With PBE, we obtain for a neutral O-site vacancy (VO) (site 2 of 7) in orthorhombic TaNbO5 (Pmm2) (28 atoms per supercell) an average outward breathing displacement of the defect's nearest neighbours of 0.089 Å and a greatest distance moved by any host atom of 0.357 Å.
Calculations on a neutral Bi-site vacancy (VBi) in rhombohedral Sc2BiAlO6 (R3) (40 atoms per supercell) with PBE yield an average outward breathing displacement of the defect's nearest neighbours of 0.021 Å and a greatest distance moved by any host atom of 0.349 Å.
Calculations on a neutral Al-site vacancy (VAl) (site 2 of 5) in monoclinic ordered AlP0.4As0.6 (Cm) (30 atoms per supercell) with PBEsol yield an average outward breathing displacement of the defect's nearest neighbours of -0.191 Å and a greatest distance moved by any host atom of 0.291 Å.
With LDA, we obtain for a neutral Al vacancy (site 2 of 2) in InAl2As3 (P3m1) (24-atom cell) an average outward breathing displacement of the defect's nearest neighbours of -0.542 Å and a greatest distance moved by any host atom of 2.047 Å.